alacranite (As8S9), lithium in an interstitial position (Li_i); the study of a defect in DD-RSH-CAM (with r²SCAN+rVV10's lattice and size correction); defect's donor level by DD-RSH-CAM, below the conduction-band bottom: 0.53 eV; defect's acceptor level by DD-RSH-CAM, above the valence-band top: 2.56 eV; defect's deepest level by DD-RSH-CAM, from the nearer band edge: 0.53 eV
Pb7BiAl16Te32 [I422]; HSEsol; formation energy: -0.50 eV/atom
MgCdTeSe [R3m]; an optimally tuned hybrid (PBE-based); tuned share of exact exchange at short range: 34.0 %; spread of the Wannier function that it's tuned on: 3.36 Å²
MgPd2 [Pnma], (010) surface, sites: 1; RPA, on RPBE's structures; adsorption energy of O in the RPA: 0.16 eV; adsorption energy of CO in the RPA: -1.19 eV; adsorption energy of O less that of CO in the RPA: 1.35 eV
CaGaSn [P63/mmc]; r²SCAN; volume: 25.6 Å³/atom
Hf3GeN [Cmcm], interstitial He; r²SCAN; binding energy of one added He atom: -3.23 eV; volume that one added He atom takes up: 4.9 Å³; change of the cell's net moment with one He atom added: 0.00 μB
ordered CuGa0.5Al0.5Se2 [I-4], neutral selenium monovacancy (V_Se); r²SCAN; change of the net moment by a vacancy: 0.00 μB
ordered Hf0.5Zr1.5N [P-3m1]; r²SCAN+rVV10 (remark: the magnetic order is undecided); largest atomic moment: 0.07 μB; magnetisation: 0.10 T; size of the spin polarisation at Fermi level: 21 %
Lu2MgS4 [Fd-3m], (100) surface; r²SCAN (remark: may be polar); surface energy: 0.93 J/m2
Sn2GeSi [I-42d], Ti on Sn's site; the study of a defect (r²SCAN, against HSE06's band edges); defect's formation energy in mid-gap, under the growth that favours it: 2.63 eV
In31MoTe16S32 [Cm]; r²SCAN+rVV10; volume: 30.7 Å³/atom
Hf5CoSb2 [I4/mcm], (100) surface; r²SCAN; work function: 4.21 eV
Fe8Co [R-3]; r²SCAN; mean surface energy of the equilibrium shape: 2.61 J/m²; flatness of the equilibrium shape: 1; elongation of the equilibrium shape: 1.01; sphericity of the equilibrium shape: 0.97; formation energy of a 5 nm particle: 0.177 eV per atom
PdZn15Sn16Sb16P16 [P1]; r²SCAN+rVV10; net magnetic moment: 0.00 μB/atom
AgZnInTe3 [Cm]; r²SCAN; shear modulus: 17 GPa; Young's modulus: 45 GPa
Mo5Te2Se6 [Cmce]; r²SCAN+D4; largest atomic moment: 2.83 μB; magnetisation: 0.25 T; size of the spin polarisation at Fermi level: 68 %; lead of parallel spins over the best other order: 12.8 meV per magnetic atom
CaBeO2 [P212121]; r²SCAN; density: 3.34 g/cm³; energy above competing phases: 161 meV/atom; cohesive energy: 5.83 eV/atom
Ni8GaB15O32 [P1]; r²SCAN+U; density: 4.57 g/cm³; energy above competing phases: 35 meV/atom
HfFe [Pm-3m]; r²SCAN; net magnetic moment: 0.00 μB/atom
Y2ZrO5 [C2/c]; HSE; computed band gap: 4.88 eV
Ni8Pd3As4 [Fm-3m]; r²SCAN; bulk modulus: 192 GPa
Sn3Sb4 [R-3m]; r²SCAN+rVV10; volume: 29.1 Å³/atom
SiTeS [P21/c]; DD-r²SCANH with spin-orbit coupling; computed band gap: 3.10 eV
2D layered perovskite Cs3Sb2I9; r²SCAN+rVV10; formation energy: -1.03 eV/atom